Simulation summary

When Zr3Au2 in P4/mmm is calculated with r2SCAN meta-GGA, the mean Bader basin volume (Zr) is 17.5 Å³ and the mean Bader basin volume (Au) is 24.9 Å³.
We ran r2SCAN meta-GGA on AlCu4GaZr2 in #164 and found that its elastic constant (C11) is 238 GPa, its elastic constant (C12) is 97.4 GPa, its elastic constant (C13) is 87.9 GPa, its elastic constant (C33) is 237 GPa, its elastic constant (C44) is 68.7 GPa and its elastic constant (C14) is 6.1 GPa.
When AlCa2Cu in #38 is calculated with r2SCAN meta-GGA, the colour CIELAB (L*) is 83, the colour CIELAB (a*) is -1, the colour CIELAB (b*) is -1 and the colour CIELAB (C*) is 1.
When FeGaHfRu in #119 is calculated with r2SCAN meta-GGA, the nearest neighbours (Fe–Ga) is 2.67 Å, the nearest neighbours (Hf–Fe) is 2.67 Å and the nearest neighbours (Hf–Ru) is 2.67 Å.
When BaCa4Pd5 in #123 is calculated with r2SCAN meta-GGA, the permittivity at 633 nm (ε1) is -10 and the permittivity at 633 nm (ε2) is 10.
When Ca4ScSe5 in #139 is calculated with r²SCAN+rVV10, the formation energy is -2.20 eV per atom.
We ran r2SCAN meta-GGA on NiPtRhSn in #216 and found that its reflectance (450 nm) is 46 %, its reflectance (550 nm) is 50 %, its reflectance (633 nm) is 46 % and its reflectance (650 nm) is 44 %.
When Au2LaPd in #63 is calculated with r2SCAN meta-GGA, the elastic constant (C11) is 139 GPa, the elastic constant (C12) is 83.9 GPa, the elastic constant (C13) is 103 GPa, the elastic constant (C22) is 147 GPa, the elastic constant (C23) is 86.9 GPa and the elastic constant (C33) is 138 GPa.
We ran HSE06 hybrid DFT on Na4Ra3Sb4 in #71 and found that its calculated least direct gap is 0.55 eV, its calculated band gap with spin-orbit coupling is 0.26 eV and its calculated least direct gap with spin-orbit coupling is 0.36 eV.
When Cr3KSe3 in #176 is calculated with r2SCAN meta-GGA, the nearest neighbours (Cr–Se) is 2.55 Å and the nearest neighbours (K–Se) is 3.52 Å.
We ran r2SCAN meta-GGA on AgIn4Sn4 in #121 and found that its resistivity times mean free path along worst axis is 12.8 ×10⁻¹⁶ Ω m².
When Sr3Cu2Sn7 in Cmmm is calculated with r2SCAN meta-GGA, the shear modulus is 26.8 GPa, the Young's modulus is 68.3 GPa, the Poisson ratio is 0.28, the density is 6.36 g/cm³, the hydrostatic bulk modulus is 50.4 GPa and the universal anisotropy index is 0.16.